Simulation summary

## amorphous indium-zinc oxide (1:3 In:Zn), Zn atom (bonded to 3 O and 1 H; to 4 O without the defect; 1.76 Å from the defect) at interstitial H (charge -1; as H on metal; nearest metals Zn at 1.7 Å, Zn at 1.8 Å, In at 2.7 Å, Zn at 2.7 Å and Zn at 2.9 Å)
r2SCAN results
remark: such values missed their lab check; a learned potential made the glass; usually not the lowest form at this charge
⁶⁷Zn quadrupole coupling C_Q (eQV_zz/h): 19.0 MHz
quadrupole asymmetry parameter η: 0.59

## amorphous mixed oxide of indium, gallium and zinc in the atomic proportions 1:3:2, Zn atom (bonded to 4 O; 2.35 Å from the defect) at interstitial H (charge +1; as a hydroxyl; nearest metals Zn at 2.2 Å, Zn at 2.4 Å, Ga at 2.4 Å, Zn at 2.5 Å and Zn at 2.5 Å)
r2SCAN results
remark: such values missed their lab check; a learned potential made the glass
⁶⁷Zn quadrupole coupling C_Q (eQV_zz/h): -6.7 MHz
quadrupole asymmetry parameter η: 0.76